{"compound": "Ca3Pd2Au", "system": "(110)-cut slab, film thickness ~7 Å", "method": "WC", "calculated energy gap [eV]": 0.0}